Computed values

With PBEsol on rescaled r²SCAN geometries, we obtain for H_i migration in scandium trialuminide (Pm-3m) (remark: not checked against measurements) a 3D migration energy barrier Em without zero-point correction of 0.21 eV and a 3D diffusion barrier with r2SCAN zero-point correction of 0.20 eV.
Calculations on the intermediate in the aqueous cleavage of the Si-C bond of Si(OH)3-CH3 (a cluster model of a low-k organosilicate) by HF2⁻ (3 further explicit waters, etchant at 1 mol/L, associative path; at this point: adduct) with ωB97M-V/SMD//B3LYP-D4 yield a WBI of the Si–C bond to the leaving group of 0.78, an intrinsic atomic orbital partial charge on the central silicon atom of 1.81 e, a net atomic charge of the leaving C from IAO population analysis of -0.92 e and a Si-F Wiberg bond order (new bond) of 0.44.
With DFT (r2SCAN), we obtain for Gd-substituted wurtzite Al0.75Sc0.25N (4.17% cation-site substitution) (stress-free, one quasi-random Al34Sc12Gd2N48 cell) an ε11^S (static, ⊥ c) of 9.50 and a static dielectric constant parallel to c at constant strain, ε∥^S of 12.52.
With RPBE ΔSCF on r²SCAN+rVV10 geometries, we obtain for a C atom (bonded to 2 H and 2 C) of intact adsorbed EtCOOH on clean TiN(100) slab (coverage 0.86 per nm²) (remark: not checked against measurements; at best metastable, as a reacted form is lower; the hole is probably overscreened in this small cell; a charge-transfer final state, so the main line may lie higher) a core-level C 1s binding-energy shift (relative to C bonded to 2 H and 2 C in gaseous EtCOOH, after adding the adsorbate-free surface's work function) of -1.90 eV.
With DFT (LDA), we obtain for wurtzite Al0.75Sc0.25N co-doped with Zn on 2.08% of cation sites and O on 2.08% of anion sites (stress-free, one quasi-random Al35Sc12ZnN47O cell) (remark: the same calculation in r2SCAN+rVV10 missed its lab check) an optical dielectric constant normal to the c-axis of 5.15 and a high-frequency dielectric constant parallel to the c axis of 5.39.
With ωB97X-D3(BJ), we obtain for gaseous HfI4⁺ (doublet, cation of: hafnium tetraiodide) a zero point energy (ZPE) of 0.070 eV, a harmonic frequency of the softest vibrational mode of 34 1/cm and a maximum harmonic vibrational wavenumber of 264 1/cm.
With transition-state theory on HSE06-D3(BJ)//r²SCAN+rVV10, we obtain for the reaction MoO2Cl2 → MoO2Cl2* (in which the surface's O-Si bond parts) at a full inhibitor layer of aniline (bound by aniline → C6H6N* + H*; 1.4 per nm²), less one molecule per cell, on dried a-SiO2 substrate with strained Si exposed at the surface and free OH at 1.4 groups/nm² (1.45 nm² cell, gas at 10 Pa) (remark: not checked against measurements; an unconfirmed saddle; one patch of a glass that a learned potential made; the slab has a lower form; with estimated vibrations) a log10 of the back-reaction rate constant in s⁻¹ at 400 °C of 0.8.
Calculations on the third transition state in the aqueous cleavage of the Al-O bond of Al(OH)2(H2O)-OSi(OH)3 (a cluster model of a silicate of Al) by F⁻ (3 further explicit waters, etchant at 1 mol/L, a path on which the metal first binds the new group; at this point: Al-O breaks) with ωB97M-V/SMD//B3LYP-D4 yield a WBI of the Al–O bond to the leaving group of 0.14, an intrinsic atomic orbital partial charge on the central aluminum atom of 1.51 e and a net atomic charge of the leaving O from IAO population analysis of -0.89 e.